Computed values

At the PET-OMAD-S (machine-learned potential) level, the (110) B2 N1 P1 surface (Pmc21) (7.5 Å film) shows a surface energy of 0.65 J/m2.
According to HLE17, a (010) surface slab of As1 Ge1 Y2 (about 11 Å thick (on the ordered crystal's own axes), with Lu for the outermost Y) (remark: doubtful: the run may have ended in a false, metastable or unconverged electronic or spin state) has a work function of 4.63 eV.
According to vdW-DF3-opt1, the (110) Al1 Cu1 Ni1 Zn1 surface (F-43m) (4.1 Å film) has a work function of 4.61 eV.
At the PBEsol level, the (010) Ca2 Cu2 Si1 surface (C2/c) (11.0 Å film) shows a calculated band gap of 0.00 eV.